First-principles data

[rev-vdW-DF2] ordered TiW0.5Mo0.5Se4 [Imm2, #44], Sb(Se) center (site 3 of 4), substituted fraction x = 1/16: density of states within about 0.4 eV of the Fermi level = 0.368 states/eV per atom
[PBEsol] Sr4BiTe3 [Pm-3m, #221], Te(Sr)^{0} center (next to 2 Bi and 4 Te), 32-site supercell: density of states within about 0.4 eV of the Fermi level = 0.423 states/eV per atom
[WC] Nb2W4C3N3 [P3m1]: density of states within about 0.4 eV of the Fermi level = 0.276 states/eV per atom
[r²SCAN+SOC] Ti2NbSn [P4/mmm, #123], Hf(Ti) center, substituted fraction x = 1/16: density of states within about 0.4 eV of the Fermi level = 0.834 states/eV per atom
[r2SCAN] Sc3ZrSn2N2 [P3m1, #156]: density of states within about 0.4 eV of the Fermi level = 0.377 states/eV per atom
[TPSS] TaFe4In [F-43m], neutral In-on-Fe antisite, 24-atom cell: density of states within about 0.4 eV of the Fermi level = 0.755 states/eV per atom, spin polarisation near the Fermi level = -6.56 %, net spin moment of the cell = 25.03 μB, largest spin moment on one atom = 1.913 μB
[r2SCAN] VCo2Si3 [R3m, #160], Pt(Co) center (next to 7 Si and 1 V), substituted fraction x = 1/8: density of states within about 0.4 eV of the Fermi level = 0.310 states/eV per atom
[PBEsol] SrRh6Ge3Si [P-6m2, #187], C(i)^{0} center, 33-site supercell: density of states within about 0.4 eV of the Fermi level = 0.384 states/eV per atom
[rVV10] Ti2SbTe2 [R-3m, #166], v(Te)^{0} center, 35-site supercell: density of states within about 0.4 eV of the Fermi level = 0.961 states/eV per atom
[rVV10] Hf3Se4Te2 [P3m1]: density of states within about 0.4 eV of the Fermi level = 0.201 states/eV per atom
[rev-vdW-DF2] CaPtP [P-3m1, #164], v(Pt)^{0} center, 54-site supercell (remark: doubtful): density of states within about 0.4 eV of the Fermi level = 0.499 states/eV per atom
[r²SCAN+SOC] Ba2Ga3Sn5 [P-4m2, #115], v(Ba)^{0} center, 30-site supercell: density of states within about 0.4 eV of the Fermi level = 0.385 states/eV per atom